| formula | space group | functional | remark | ratio of bulk modulus to shear modulus | longitudinal sound velocity vL [km/s] | transverse speed of sound [km/s] | Debye sound velocity vD [km/s] | Debye temperature [K] | κL,min [W/mK] |
|---|---|---|---|---|---|---|---|---|---|
| Ba-La-Pd-In compound BaLaPd₄In₂ | P-6m2 | r2SCAN | metallic, and in good metals electrons carry most of the heat | 2.48 | 3.48 | 1.78 | 1.99 | 206 | 0.47 |
| Mg-Ga compound Mg₅Ga₄ | C2/m | r2SCAN | metallic, and in good metals electrons carry most of the heat | 2.27 | 4.76 | 2.50 | 2.80 | 307 | 0.74 |
| V-Rh-Ir-Pt compound VRhIrPt | Pmmm | r2SCAN | metallic, and in good metals electrons carry most of the heat | 1.64 | 5.71 | 3.31 | 3.67 | 454 | 1.2 |
| La-Au-Bi compound LaAuBi₂ | P4/nmm | r²SCAN+rVV10 | metallic, and in good metals electrons carry most of the heat | 2.82 | 2.94 | 1.44 | 1.62 | 159 | 0.35 |